Simulation summary

Q: What does HSE06 hybrid DFT give for in-plane diffusion of the O vacancy within the (-101) twin boundary in monoclinic HfO2 (charge 0) (remark: the same calculation in r2SCAN missed its lab check)?
A: The ΔEm ([-10-1]) is 1.98 eV.